First-principles data

## tetragonal Co₂As (dicobalt arsenide) (I4/mmm)
GGA-PBEsol results
formation enthalpy: -0.17 eV per atom
experiment: Co2As (phase not stated): formation enthalpy = -39.7 kJ/mol (298.15 K)

## rhombohedral Ag₂ZrCl₆ (R3̄)
rev-vdW-DF2 results
bulk modulus B_0: 23 GPa

## tetragonal BeCu₂GeS₄ (I4̄)
GW (G0W0 from r2SCAN) results
absorption edge at α = 10 μm⁻¹: 2.631 eV
reflectivity at 589 nm: 25.39 %
n(589 nm): 3.032
extinction coefficient k at 589 nm: 0.012
n(193 nm): 2.465
extinction coefficient k at 193 nm: 1.591

## CdI2-type silicon(IV) sulfide (P3̄m1)
RPA@r2SCAN results
relative energy E_rel (reference: C2/m structure): -153.7 meV atom⁻¹

## orthorhombic CuCd₂GaTe₄ (Pmn2₁)
GGA-PBEsol results
V/N: 30.3 A^3/atom

## tetragonal ordered SrZr₀.₅Ti₀.₅O₃ (P4/mmm), on the lattice of Ca2ZrTiO6
TASK results
remark: doubtful
effective mass of electrons: 0.75 m_0

## trigonal CaBi₂O₆ (P3̄1m), -0.5% biaxial strain in the (10-10) plane
HSE06 hybrid DFT results
c: 5.021 angstrom
crystallographic density D_x: 6.970 g/cc
mean nearest-neighbor separation: 2.129 angstrom
shortest Bi–neighbor distance in the first coordination shell: 2.092 angstrom
longest center-to-vertex distance in the Bi coordination polyhedron: 2.099 angstrom
perpendicular strain ε_⊥ along the (101̄0) normal: 0.386 %

## monoclinic PdPt₅ (C2/m), -2.25% uniaxial strain along [010]
r2SCAN meta-GGA results
theoretical energy gap: 0.00 eV